Calculated properties

[PBEsol on HSE06 geometries] AlN (aluminum nitride), Sc-Y pair (Sc_Al–Y_Al), charge -1, spin 1/2, about C1 symmetry, nucleus: Al with 4 N at 1.86 to 1.93 Å, 3.04 Å from the atom with the most spin (remark: the isotropic part lacks core polarization): ²⁷Al isotropic hyperfine coupling constant = 23.9 MHz, b(²⁷Al) = (A∥ − A_iso)/2 = 6.22 MHz